formula & symmetry & system & theory & remark & result \\
\hline
amorphous In-Ga-Zn oxide (In:Ga:Zn = 4:2:3) & - & O atom (of a hydroxyl; neighbours Zn at 2.01 Å (which has 4 O), Zn at 2.26 Å (5 O), In at 2.32 Å (6 O); H at 0.970 Å; 0.97 Å from the defect) at interstitial H (charge -1; as a hydroxyl; nearest metals Zn at 2.3 Å, Zn at 2.5 Å, Zn at 2.7 Å, In at 2.7 Å and In at 2.8 Å) & r2SCAN & such values missed their lab check; a learned potential made the glass; it may ionize in a larger cell; metals trap two of the electrons, and in HSE06 such forms are almost never as stable as charge +1 & quadrupole coupling C_Q of ¹⁷O -6.32 MHz; field-gradient asymmetry η 0.70 \\
substitutional Mg at the W site 5.1 Å below the Si-terminated (112) surface of tetragonal WSi$_{2}$ & - & - & BEEF-vdW on rescaled rev-vdW-DF2 geometries & the same calculation in rev-vdW-DF2 missed its lab check on pure metals & substitution energy (Mg taken from solid Mg, W returned to solid W) 2.34 eV \\
InCl$_{3}$(ads) on Si$_{0.5}$Ge$_{0.5}$(100)-(2×1)-H, with two H per dimer, one on each atom & - & associative (non-dissociative) adsorption at 0.82 nm⁻² & RPBE-D3//r²SCAN+rVV10 & not checked against measurements; one random arrangement of the alloy; counts from the monomer, though the vapour can be largely dimers; at best metastable, as a reacted form is lower in r2SCAN+rVV10 & adsorption energy (negative if bound) -0.68 eV \\
gaseous GeF3(OH2) & - & name: aquatrifluorogermanium & ωB97M-V//ωB97X-D3(BJ) & not checked against measurements & adiabatic electron affinity (the anion is in loosely held pieces) 3.99 eV \\
gaseous InMe2(OSiH3) & - & name: dimethyl(siloxo)indium & ωB97M-V without VV10//ωB97X-D3(BJ) & not checked against measurements & mean static electronic polarizability 13.6 Å³ \\
the gas-phase reaction Ti(C5Me5)(OMe)3 + NH3 → Ti(C5Me5)(NH2)(OMe)2 + MeOH & - & - & ωB97M-V//PBE0-D3(BJ) & not checked against measurements; the saddle lies below the separated products; the barrier from the reactants' complex may be much higher & activation enthalpy at 298 K (one step, from separated reactants) 55.8 kJ/mol; Gibbs energy of activation at 298 K and 1 bar (one step, from separated reactants) 110 kJ/mol; Gibbs energy of activation at 500 K and 1 bar (one step, from separated reactants) 143 kJ/mol; Gibbs energy of activation at 700 K and 1 bar (one step, from separated reactants) 175 kJ/mol \\
zinc blende phase of Al$_{0.67}$Sc$_{0.33}$N with 4.17% of the cations and 4.17% of the N atoms removed to form compensating vacancies & - & cell and ions relaxed to zero stress, single Al$_{30}$Sc$_{16}$N$_{46}$ SQS cell & r2SCAN & - & lattice constant a 4.536 Å \\
monoclinic ZrO2 & P21/c & Cu on Zr's site, in its lowest form at each charge & r2SCAN & not checked against measurements & lowest principal value of the elastic dipole (positive if it expands the crystal) (charge -3, Fermi level at the valence band top) 4.5 eV; middle principal value of the elastic dipole (positive if it expands the crystal) (charge -3, Fermi level at the valence band top) 6.0 eV; highest principal value of the elastic dipole (positive if it expands the crystal) (charge -3, Fermi level at the valence band top) 17.5 eV \\